First-principles data

With rev-vdW-DF2, we obtain for the band of the antisymmetric Si-H stretch of SiH3 bonded to Si (one mode per cell) at the reacting site after the step SiH4(g) → SiH3* + H* (at the two atoms of one dimer (bare Si and bare Si)) on clean Si0.75Ge0.25(001)-2×1 (2.4 nm² cell) (remark: not checked against measurements; the product may have lower forms) an out-of-plane IR intensity per cell of 0.6 km/mol.
Calculations on the band of the antisymmetric N-H stretch of NH2 bonded to Si (one mode per cell) at the reacting site after the step N-H* + SiMe3(NMe2) → N-SiMe3* + HNMe2 on 2×1-reconstructed (100) face of silicon with each row consisting of identically oriented NH<sub>2</sub>–Si–Si–H dimers (1.2 nm² cell) with PBEsol (remark: not checked against measurements; the product may have lower forms; rough, from few k-points) yield an in-plane IR intensity per cell (x + y) of 54 km/mol.